Calculated properties

Ca7Mn16SiAs16 in Cm / r²SCAN / modulus of rigidity: 37 GPa / Young's modulus of elasticity: 91 GPa
LiIr4Bi12 in Im-3 / r2SCAN+rVV10 / modulus of rigidity: 42 GPa / Young's modulus of elasticity: 109 GPa